Computed values

Bi$_{2}$MnRuO$_{8}$ [Cmmm, orthorhombic] by r2SCAN+U => nearest neighbours (Ru–O) 1.93 Å, nearest neighbours (Mn–O) 1.94 Å, nearest neighbours (Bi–O) 2.14 Å
Sc2AgAl2 [P4/mbm] by r²SCAN => nearest neighbours (Al–Al) 2.60 Å, nearest neighbours (Ag–Al) 2.61 Å, nearest neighbours (Sc–Al) 2.87 Å